[TPSSh] ordered Cu2ZnSn0.5Ge0.5Se4 (space group C2, #5), at a pressure of 0.5 GPa: theoretical bandgap energy = 0.7 eV
[HSE06 hybrid DFT] YWN3 (space group P21/m, #11): theoretical bandgap energy = 2.3 eV
[GGA-PBEsol] BaFeSbO6 (space group P312), spins ferromagnetic: theoretical bandgap energy = 0.5 eV
[BEEF-vdW] Ga2GeN (space group P63/mmc), at 6 GPa: theoretical bandgap energy = 0.0 eV
[HSE06 hybrid DFT] FePd4Au (space group Pmmm, #47), udud magnetic order: theoretical bandgap energy = 0.0 eV
[HSE06 hybrid DFT] Cr4Cu2CN (space group Pmm2, #25), +1.5% uniaxial strain parallel to [001]: theoretical bandgap energy = 0.0 eV
[HSE06 hybrid DFT] C6H14F2N2O10Sn2 (space group P-1, #2), at a pressure of 1 GPa: theoretical bandgap energy = 3.9 eV
[r2SCAN meta-GGA] Rh7Sn3 (space group C2/m, #12), uniaxial strain ∥ [010]: +3%, transverse dimensions constant: theoretical bandgap energy = 0.0 eV
[HSE06 hybrid DFT] Li2ZnGeTe4 (space group I-42m, #121): theoretical bandgap energy = 1.3 eV
[HSE06 hybrid DFT] ZnGeF6 (space group P-31c, #163): theoretical bandgap energy = 7.0 eV
[SG4] Ba4O2TeSe (space group Amm2, #38), keeping the Sr4O2TeSe lattice: theoretical bandgap energy = 1.4 eV
[TASK] K2SrZn2Se3S (space group P-1, #2): theoretical bandgap energy = 3.7 eV